First-principles data

RuPt4Cu2Al (P4/mmm), neutral antisite Al on the Cu sublattice (next to 8 Pt and 4 Ru), 32-atom supercell, elemental reference states by HSE06 (remark: doubtful: it includes the strain energy of another functional's geometry) -> defect formation energy -2.4 eV